Compound  Symmetry  Method  Result
Cs4La3CeS8 (cesium lanthanum cerium sulfide)  R-3m  r2SCAN+rVV10  saturation magnetisation μ_0M_s 0.023 T
NpTi2O6 (neptunium titanium oxide)  C2/m  r2SCAN+U  saturation magnetisation μ_0M_s 0.31 T
Mn3FeS6  R-3  DFT (r2SCAN)  saturation magnetisation μ_0M_s 0.46 T; spin polarization of the density of states at the Fermi level 100 %
Hf2TiPd9  P4/mmm  DFT (r2SCAN)  saturation magnetisation μ_0M_s 0.019 T; spin polarization of the density of states at the Fermi level 71 %
K2CePuS4 (potassium cerium plutonium sulfide)  P2/m  r2SCAN+rVV10  saturation magnetisation μ_0M_s 0.053 T
UV2O6 (uranium vanadium oxide)  P-31m  r2SCAN+U  saturation magnetisation μ_0M_s 0.45 T
Rb3PaNp2Te6 (rubidium protactinium neptunium telluride)  C2/m  r2SCAN+rVV10  saturation magnetisation μ_0M_s 0.25 T; spin polarization of the density of states at the Fermi level 100 %
Cs2NpF6 (cesium neptunium fluoride)  P-3m1  r2SCAN+U  saturation magnetisation μ_0M_s 0.19 T
NiReF6  R-3  r2SCAN+U  saturation magnetisation μ_0M_s 0.12 T
Y-V-Fe compound YV4Fe8  I4/mmm  DFT (r2SCAN)  saturation magnetisation μ_0M_s 0.73 T; spin polarization of the density of states at the Fermi level 46 %
Sc-Pt compound Sc5Pt3  P4/ncc  DFT (r2SCAN)  saturation magnetisation μ_0M_s 0.022 T; spin polarization of the density of states at the Fermi level -2 %
Fr2CdZn3F12 (francium cadmium zinc fluoride)  R-3m  DFT (r2SCAN)  saturation magnetisation μ_0M_s 0.080 T; spin polarization of the density of states at the Fermi level -92 %